| Compound | Case | Theory | Remark | Result |
|---|---|---|---|---|
| fcc Al | nearest-neighbor W(Al)–V(Al) pair, lowest-energy structure on the migration pathway | r2SCAN meta-GGA | the same calculation in PBEsol missed its lab check | Ω_rel -7.5 Å³ |
| freestanding (100)-oriented nonpolar Pbcn HfO2 thin film with a thickness of 6 cation layers | indexed with a = 4.9 Å, b = 5.7 Å, c = 5.2 Å, coverage of 1 HF per 30 Å² on each surface | r2SCAN on r2SCAN+rVV10 geometries | not checked against measurements; sensitive to the arrangement of H | magnitude of the vacuum potential step across the slab 0.01 eV |
| InGaZnO4 in the amorphous phase | O atom (neighbours Ga at 1.89 Å (which has 4 O), Zn at 1.98 Å (4 O), Zn at 2.07 Å (4 O), In at 2.24 Å (5 O); 3.23 Å from the defect) at an O vacancy (charge +2; the missing O was bonded to 1 In, 1 Ga and 1 Zn; nearest metals Zn at 2.0 Å, Ga at 2.3 Å, In at 2.5 Å, Ga at 3.1 Å and Ga at 3.3 Å) | r2SCAN meta-GGA | not checked against measurements; a learned potential made the glass; without the cell's charged background, about 0.2 eV higher per unit of positive charge; with the core hole its sign may differ | O 1s binding energy shift without final-state effects, relative to the O average in the defect-free film 0.94 eV; O 1s BE shift (initial state only, same atom, defective minus pristine) 0.93 eV |
| m-phase ZrO2 (P21/c) containing aluminum at 12.5% and niobium at 12.5% of all cations | 0 GPa, Zr24Al4Nb4O64 quasirandom supercell, single configuration | HSE06 on r2SCAN+rVV10 geometries | not checked against measurements | calculated band gap (counting any defect levels) 4.42 eV |
| reaction Zn(SiCl3)Cl(g) + e⁻ → ZnCl⁺(g) + SiCl3(g) + 2e⁻ | - | r2SCAN-D4//ωB97X-D3(BJ) | not checked against measurements | Eth (thermochemical, 0 K) 12.01 eV |
| B3 AlP | O(P) center, charge state +1, off-center O, free-carrier scattering neglected, defect concentration 1×10²⁰ cm⁻³ | PBEsol (partly with r2SCAN force constants) + T-matrix and Boltzmann transport | the same calculation in r2SCAN missed its lab check on dopants that give free carriers | κL (300 K, defect mass perturbation only) 76.6 W/m·K |
| Al substituting for Ti at the coincidence interface of C54 TiSi2(001) with Si-terminated 3C-SiC(111) | a single solute atom per 0.59 nm², 3:7 in-plane cell ratio, misoriented by 10.7°, SiC strained 1.6%/1%, shortest axis taken as a and longest as c | r2SCAN meta-GGA | this method missed its lab check; an idealized interface, with no sites tried inside the SiC | Rice-Wang strengthening energy per solute atom (positive = strengthening, negative = embrittling), solute remaining on the TiSi2 surface -0.82 eV; segregation-induced change in W_sep per unit area (solute staying on the TiSi2 fracture surface) -0.22 J/m2 |
| a free-standing (100) film of 6 cation layers cut from monoclinic (P21/c) ZrO2 | with 1 × (3 O replaced by 2 N) on each face per 28 Å² cell | r2SCAN+rVV10 | not checked against measurements; the k-mesh can miss a band edge | E_vac − E_VBM averaged over both surfaces 5.62 eV; Eea averaged over the two sides 2.60 eV; calculated band gap (counting any surface states) 3.02 eV |